Simulation summary

CdPbAs2 [P-4m2, no. 115] / PET-MAD-S 1.6 (machine-learned potential) / shear modulus (Hill average): 18.56 GPa / Young's modulus (Hill average): 49.57 GPa / elastic constant C11: 78.35 GPa / elastic constant C12: 29.80 GPa / elastic constant C13: 42.44 GPa / elastic constant C33: 65.07 GPa